[rev-vdW-DF2] interstitial vanadium inside the layer in free-standing monolayer 2H-WS2 (remark: the same atoms are lower as another defect; not checked against measurements): E_f(q = 0), μ_V = μ(bcc V) = 4.42 eV
[r²SCAN+rVV10] Na adatom on free-standing monolayer 2H-WSe2 (remark: depends on the cell's size; a carrier spreads over the cell; not checked against measurements): E_f(q = 0), μ_Na = μ(bcc Na) = 0.24 eV